Calculated properties

Within r²SCAN with HSE06's shift, amorphous Si51B49 oxynitride with 15% N (remark: a learned potential made the glass) is found to have a computed optical band gap (Tauc) of 5.87 eV and a n(633 nm) of 1.536. amorphous SiO0.528N0.981 was studied in r²SCAN with HSE06's shift (remark: a learned potential made the glass), where its computed optical band gap (Tauc) equals 5.15 eV and its n(633 nm) equals 1.840. amorphous Sb40Se60 was studied in r²SCAN with HSE06's shift (remark: a learned potential made the glass; this method failed a lab check: Tauc gap, between like materials), where its computed optical band gap (Tauc) equals 1.43 eV. amorphous (SiO2)0.734(Li2O)0.158(B2O3)0.108 was studied in r²SCAN with HSE06's shift (remark: a learned potential made the glass), where its computed optical band gap (Tauc) equals 7.22 eV and its n(633 nm) equals 1.504.